First-principles data

Within r2SCAN meta-GGA, Cs2WOBr3Cl2 (Fmm2) is found to have a mean atomic volume of 33 A^3/atom. monoclinic Ge2O5Zn (C2/c, #15) was studied in HSE06 hybrid DFT, where its mean atomic volume equals 11 A^3/atom. monoclinic Br2CdI4InRb (C2, #5) was studied in DFT-LDA (remark: doubtful: it relaxed to a cell whose proportions differ from the given one's by over 8%), where its mean atomic volume equals 37 A^3/atom. orthorhombic CdSSeTe2Zn3 (Amm2, #38) was studied in DFT (PBEsol), where its mean atomic volume equals 26 A^3/atom. Within PET-OMAD-S (machine-learned potential), triclinic As2LaSb4Y5 (P1, #1) is found to have a mean atomic volume of 28 A^3/atom. Fe2PtAu (P4/mmm) was studied in SevenNet-l3i5 (machine-learned potential), where its mean atomic volume equals 15 A^3/atom. Within MACE-MPA-0 (machine-learned potential), tetragonal CaGa3Mg (I-4m2, #119) is found to have a mean atomic volume of 21 A^3/atom. MgNi2Te3 (P6322) was studied in WC, where its mean atomic volume equals 21 A^3/atom. Within r2SCAN meta-GGA, tetragonal As2BaSc2 (I4/mmm, #139) is found to have a mean atomic volume of 27 A^3/atom. La4Cs4Se3STe4 (R3m) was studied in r2SCAN meta-GGA, where its mean atomic volume equals 40 A^3/atom. monoclinic In3Rh4Sc (C2/m, #12) was studied in DFT (PBEsol), where its mean atomic volume equals 16 A^3/atom. CdHgSeTe (Cm) was studied in DFT (PBEsol), where its mean atomic volume equals 32 A^3/atom. monoclinic BaMg3O6Sr2 (C2, #5) was studied in r2SCAN meta-GGA, where its mean atomic volume equals 16 A^3/atom. orthorhombic Ge2Hf2PTiZr3 (Amm2, #38) was studied in DFT (PBEsol), where its mean atomic volume equals 18 A^3/atom. LiMnIrO6 (P312) was studied in DFT (PBEsol) (remark: doubtful), where its mean atomic volume equals 11 A^3/atom. TlAlPo2 (I4/mcm) was studied in HSE06 hybrid DFT, where its mean atomic volume equals 34 A^3/atom.